Computed values

| Formula | Space group | Method | Direction-averaged hole mass mh (harmonic mean) [m_0] |
|---|---|---|---|
| Sc₅AlN₆ | C2/m | mBJ | 0.447 |